Calculations on Bi2SSe2 [Pnma] with DFT (r2SCAN) yield an enthalpy of formation of -0.42 eV/atom.
With HISS, we obtain for RuCo2Ni3Al6 [Pmm2] a volume per atom of 12.0 Å3/atom.
Calculations on Al3 Ga1 N2 P2 [#8] with MS-PBEl yield a calculated energy band gap of 0.00 eV.
With DFT (PBEsol), we obtain for a Pb atom occupying a Si lattice site in Fe1 Si2 Zr6 [#157] (1 in 6) a DOS within ~0.4 eV of E_F of 1.014 states/eV per atom.
With DFT (PBEsol), we obtain for a (110)-oriented surface of Al5 Co4 Fe1 [#123] (8.0 Å film) a DOS within ~0.2 eV of E_F of 0.773 states/eV per atom, a spin polarization P close to the Fermi level of -31.47 % and a maximum spin magnetic moment on a single atom of 2.109 Bohr magnetons.
With DFT (PBEsol), we obtain for Ba substituting for Sr in SrRuIr2Ga4 [R-3m] (1 in 4) a DOS within ~0.4 eV of E_F of 0.441 states/eV per atom.
With DFT (PBEsol), we obtain for La substituting for Ba (14-fold site) in Ba5Bi3 [P63/mcm] (1 in 20) a DOS within ~0.4 eV of E_F of 0.637 states/eV per atom.
Calculations on Se substituting for Br in Rb2PtBr2I4 [I4/mmm] (1 in 8) with AM05 (remark: doubtful: it includes the strain energy of another functional's geometry) yield a substitution energy E_sub of 1.67 eV.
With DFT (r2SCAN), we obtain for Fe2 Mn1 Ni3 Pd3 [#155] a DOS within ~0.4 eV of E_F of 0.657 states/eV per atom, a spin polarization P close to the Fermi level of -57.42 %, a maximum spin magnetic moment on a single atom of 3.923 Bohr magnetons and a mixing enthalpy with respect to P-6m2 FePdNi and P-6m2 MnPdNi of -8.576 meV per atom.
With hybrid DFT (HSE06), we obtain for Mg2CdHgTe4 [I-4] a calculated max. energy gap near E_F of 1.971 eV and a calculated occupied-unoccupied gap of 1.971 eV.
Calculations on Cr1 Mn3 Te8 [#166] with rVV10 (remark: without LO-TO splitting) yield a top zone-centre optical mode of 223 cm^-1.
With DFT (r2SCAN), we obtain for Ca2 Pd2 Si1 [#43] a DOS within ~0.4 eV of E_F of 0.373 states/eV per atom.
Calculations on a neutral Au vacancy in a sheet of AuInTe2 (32-atom cell) with vdW-DF-C09 yield a conduction band minimum below the vacuum level of 4.74 eV.
With SOGGA, we obtain for a Na atom occupying a Ca lattice site in Ba1 Ca2 Mg1 O8 Si2 [#147] (1 in 6) a net spin magnetic moment per cell of 0.999 Bohr magnetons and a maximum spin magnetic moment on a single atom of 0.170 Bohr magnetons.
Calculations on neutral antisite Ca on the Ir sublattice in Ca1 Ir2 Nb2 [#139] (25-atom cell, from the pure elements) with mBEEF (remark: doubtful: it includes the strain energy of another functional's geometry) yield a ΔE_f of 5.71 eV.
With SCAN+rVV10, we obtain for Pt4 Si3 Sr2 [#5] (remark: doubtful: the cell's symmetry or starting geometry may have kept it from a lower structure) a DOS within ~0.4 eV of E_F of 0.513 states/eV per atom.
Calculations on spinel Mg2VO4 with DFT (r2SCAN) (remark: doubtful: this method may have relaxed the cell to another structure than the given one) yield a DOS within ~0.4 eV of E_F of 0.192 states/eV per atom.
Calculations on WZ AlAs with DFT-LDA yield a hole effective mass m_h* harmonically averaged over directions of 0.284 m0.
Calculations on a Hg atom occupying an In lattice site in double perovskite Ba2InSbO6 (1 in 4) with DFT-LDA (remark: doubtful: a missing or small moment may come from starting with too little spin, or none) yield a net spin magnetic moment per cell of 0.000 Bohr magnetons and a maximum spin magnetic moment on a single atom of 0.000 Bohr magnetons.
With SevenNet-l3i5 (machine-learned potential), we obtain for an Au atom occupying a Pd lattice site in Cu2 Mg1 Pd1 Sc4 [#166] (1 in 4) a substitution energy E_sub of 0.15 eV.
Calculations on a La atom occupying a Ba lattice site in Ba1 I2 O6 [#15] (1 in 4) with PBEsol+D3 (remark: doubtful: it includes the strain energy of another functional's geometry) yield a substitution energy E_sub of -0.71 eV.
With DFT (r2SCAN), we obtain for a (100)-oriented surface of As3 Pd4 Sr2 [#119] (6.4 Å film) a mean nearest-neighbor separation of 2.609 angstrom, a slab thickness d between the centres of the outermost atoms of 4.791 angstrom and a minimum interatomic distance of 2.365 angstrom.
Calculations on Ir10 Ni1 Pd1 [#139] with DFT (PBEsol) yield a volume per atom of 13.9 Å3/atom.
Calculations on a (11-20)-oriented surface of Cu1 Ni1 Ta1 [#187] (6.2 Å film) with DFT (r2SCAN) yield a mean nearest-neighbor separation of 2.484 angstrom, a slab thickness d between the centres of the outermost atoms of 4.392 angstrom and a minimum interatomic distance of 2.358 angstrom.